Calculated properties

formula, space group, system, functional, net spin moment of the cell [μB], largest spin moment on one atom [μB]
KNCO, R3m, "Ge substituting for N, 1 in 16", HSE06 hybrid DFT, 1, 0.256